tetragonal (P42/nmc) ZrO2 with Eu on 12.5% of the cation sites and compensating vacancies on 3.12% of the O sites (stress-free, one quasi-random Zr28Eu4O62 cell) was studied in LDA (remark: not checked against measurements; the cell is held, and may deform if free), where its average high-frequency dielectric constant ε$_{∞}$ equals 5.43.

Within DD-r²SCAN, a Ga vacancy complexed with an interstitial F atom in wurtzite GaN (spin state with total moment 0 μB for defect charge -2 and 1 μB for defect charge -3) (remark: a lower electronic state was found; one charge is never the lowest (negative U); such values missed their lab check) is found to have a relaxation energy in charge state -2, from the equilibrium geometry of charge state -3 of 2.34 eV.